harmonic transition-state theory on optB88-vdW//rev-vdW-DF2 predicts that the reaction MoH2Cp2* + H* → MoHCp2* + H2* on Mo(321) precovered with 10.8 H per nm² (1.67 nm² cell) (remark: the same calculation in rev-vdW-DF2 missed its lab check on clean surfaces' barriers; an adsorbate's ring lies on the surface, and has nearly left its metal; the barrier may be too high, as the path starts above the reactants' lowest state; may be too fast, as any rise to the separated fragments isn't counted) has a log₁₀(k_1/s⁻¹), forward step, per site with θ = 1 for each adsorbed reactant, T = 200 °C of -8.9, a log₁₀(k_1/s⁻¹), forward step, per site with θ = 1 for each adsorbed reactant, T = 300 °C of -5.1 and a log₁₀(k_1/s⁻¹), forward step, per site with θ = 1 for each adsorbed reactant, T = 400 °C of -2.3.